Computed values

We ran HSE06+D3 on AgCdSCl (P-4m2) and found that its calculated VBM–CBM gap is 1.4 eV.
When Cd$_{16}$Ge$_{15}$RuN$_{32}$ (P1) is calculated with r²SCANh, the calculated VBM–CBM gap is 0.6 eV.
When TiSi$_{2}$N$_{4}$ (P6$_{3}$/mmc) is calculated with HSE06 hybrid DFT, the calculated VBM–CBM gap is 2.6 eV.
When Sr$_{4}$(CN$_{2}$)N$_{2}$ (Pnma) is calculated with HSE06 hybrid DFT, the calculated VBM–CBM gap is 2.2 eV.
We ran r2SCAN meta-GGA on Mg$_{2}$FeTi$_{3}$N$_{6}$ (Imma) and found that its calculated VBM–CBM gap is 0.0 eV.
When MgCoGa$_{2}$ (P2$_{1}$/c) is calculated with r2SCAN meta-GGA, the calculated VBM–CBM gap is 0.0 eV.
As measured, Tl3SbS3 (R3m) has a band gap of 1.8 eV. When Tl$_{3}$SbS$_{3}$ (R3m) is calculated with HSE06 hybrid DFT, the calculated VBM–CBM gap is 1.0 eV.
We ran HSE06 hybrid DFT on ScInS$_{2}$ (C2/c) and found that its calculated VBM–CBM gap is 1.5 eV.